## rhombohedral Ru₄Al₃Si [R-3m, no. 166]
r2SCAN results
remark: metallic, and in good metals electrons carry most of the heat
Pugh's ratio B/G: 1.90
longitudinal wave velocity: 7.02 km/s
v_t: 3.90 km/s
average sound speed v_avg: 4.35 km/s
characteristic Debye temperature Θ: 551 K
minimum lattice thermal conductivity: 1.5 W/m-K

## orthorhombic MgCr₂O₂(PO₄)₂ [Fddd, no. 70]
r2SCAN+U results
ΔE_f: -2.37 eV per atom

## C14H14CoN8O2 [P21/c]
r2SCAN+rVV10 shifted to the HSE06 gap results
refractive index n (λ → ∞): 1.85
ion-clamped dielectric constant: 3.42
refractive index at 589 nm: 1.93
birefringence Δn at long wavelengths: 0.436
birefringence Δn at 589 nm: 0.492
energy at which direct absorption first reaches 1 per micrometre: 2.73 eV

## tetragonal La₂Au₃Zn₄Sn [P-4m2, no. 115]
r2SCAN results
width of the hyperbolic frequency range: 0.00 eV
average interband dielectric loss factor ε″ over the 800–2500 nm band: 36

## trigonal TlPbDyCl₆ [P-31c, no. 163]
r2SCAN+rVV10 results
remark: 4f levels left out
energy above the convex hull: 57 meV atom⁻¹
mass per unit volume: 4.49 g/cm^3
DFT+SOC formation energy: -1.883 eV per atom

## NiSnF6 [R-3]
r2SCAN+U results
n(Ni 3d) per atom summed over filled states: 8.1
band center ε_3d − E_VBM of occupied Ni states: -1.29 eV
n(Sn 5s) per atom summed over filled states: 0.5
band center ε_5s − E_VBM of occupied Sn states: -6.80 eV
n(Sn 5p) per atom summed over filled states: 0.6
band center ε_5p − E_VBM of occupied Sn states: -4.25 eV

## monoclinic C₁₄H₁₅NOS [Pc, no. 7]
r2SCAN+rVV10 results
shear modulus G: 5.2 GPa
E-modulus: 13.8 GPa
Poisson's coefficient ν: 0.32
mass per unit volume: 1.36 g/cm^3
K: 11.1 GPa
universal anisotropic index: 1.6

## MgPd5Si [P4/mmm]
r2SCAN results
n(Pd 4d) per atom summed over filled states: 9.4
band center ε_4d − E_F of occupied Pd states: -2.73 eV
n(Si 3p) per atom summed over filled states: 2.6
band center ε_3p − E_F of occupied Si states: -4.16 eV

## orthorhombic CaAu₁₀Bi [Pmmm, no. 47]
r2SCAN results
average Bader volume per Ca atom: 14.8 Å³
average Bader volume per Au atom: 20.7 Å³
average Bader volume per Bi atom: 27.2 Å³

## orthorhombic Cs₂Au₂TiTe₄ [C222, no. 21]
r2SCAN+rVV10 results
effective mass of holes in the a direction: 0.35 m_e
c-axis hole effective mass: 0.38 m_e
hole effective mass along [010]: 25 m_e

## tetragonal CrIr₈ [I4/mmm, no. 139]
r2SCAN results
intensity reflection coefficient at 450 nm: 72 %
intensity reflection coefficient at 550 nm: 72 %
intensity reflection coefficient at 633 nm: 71 %
intensity reflection coefficient at 650 nm: 70 %

## Ti4V2Ge3C3 [C2/c]
r2SCAN results
(ρλ)_max (worst transport axis): 25.6 ×10⁻¹⁶ Ω m²

## orthorhombic Nb₃Rh₃Pt₂ [Pmmm, no. 47]
r2SCAN results
shortest Nb–Rh distance: 2.73 Å
shortest Rh–Pt distance: 2.76 Å

## tetragonal TiMnNi₂Ir₂Al₂ [P-4m2, no. 115]
r2SCAN results
interband imaginary permittivity ε″ at 0.5 eV: 23
interband imaginary permittivity ε″ at 0.75 eV: 15
interband imaginary permittivity ε″ at 1 eV: 17
interband imaginary permittivity ε″ at 1.25 eV: 23
interband imaginary permittivity ε″ at 1.5 eV: 22
interband imaginary permittivity ε″ at 2 eV: 25

## trigonal Ac₃CuGa₂O₉ [P-3m1, no. 164]
r2SCAN results
magnetization M: 0.00 Bohr magnetons per atom

## tetragonal ScCrIr₄Ga₂ [P4/mmm, no. 123]
r2SCAN results
ΔE_f: -0.63 eV per atom